DFT results

| Formula | System | Functional | Remark | Hf(film)–Mo(electrode) contacts per unit interface area [per nm²] | d$_{min}$(Hf_film–Mo_electrode) [angstrom] | Average Hf–Mo contact length (Hf in the film, Mo in the electrode) [angstrom] |
|---|---|---|---|---|---|---|
| Mo/o-HfO$_{2}$/Mo stack in short circuit ((001)-oriented Pca2_1 film, (110)-oriented metal) | 8 cation planes thick, bcc Mo strained to fit the film, abrupt single-domain model, polarization counted from cubic fluorite, with 1/2 O added and 1/2 H added for each outermost cation at its top interface, polarized toward the top interface, at the interface that the polarization points toward | r²SCAN+rVV10 | not checked against measurements | 26.7 | 2.95 | 3.33 |